First-principles data

[PBEsol] Na2Zn2SiSe (space group P4mm) (remark: doubtful: the gap is so narrow that the bands may be inverted): me* = 0.12 m_0